When tetragonal PbTiO3 in P4mm (-2% biaxial strain in the (110) plane) is calculated with GGA-PBEsol (remark: doubtful), the effective mass of electrons is 0.72 m₀.

We ran r2SCAN+D3(BJ)-ATM on Zn5S3Se2 in R3m, rhombohedral (pressurized to 2 GPa) and found that its effective mass of electrons is 0.18 m₀.

When Ga3In2P5 in R3m, rhombohedral is calculated with LDA, the effective mass of electrons is 0.09 m₀.

We ran GGA-PBE on Ag3Cu3N2 in P-4m2 (+0.75% uniaxial strain along [110]) and found that its effective mass of electrons is 0.62 m₀.

When In3ScO6 in R3, rhombohedral (+2% [11-20] uniaxial strain) is calculated with GGA-PBEsol, the effective mass of electrons is 0.27 m₀.

When ScSbO4 in Cmmm, orthorhombic (sheared by +5.4% between the [001] and [010] axes) is calculated with mBJ (remark: doubtful: the differences between the cells may be largely numerical noise or rounding), the effective mass of electrons is 0.42 m₀.

When TiHfSr2O6 in Fm-3m, cubic (+0.8% (001) biaxial strain) is calculated with GGA-PBE, the effective mass of electrons is 0.67 m₀.

We ran GGA-PBEsol on NbTaO5 in Pmc2_1, orthorhombic (-2.25% biaxial strain parallel to (001), zero out-of-plane strain) and found that its effective mass of electrons is 0.71 m₀.